FrPtCl$_5$F (Cm, No. 8) by PBEsol (remark: doubtful: the cell and its end members may not have kept one structure) → energy of mixing ΔE$_{mix}$ (reference states: FrPtF$_6$ and FrPtCl$_6$, both in space group R$\bar{3}$m) -4.485 meV atom⁻¹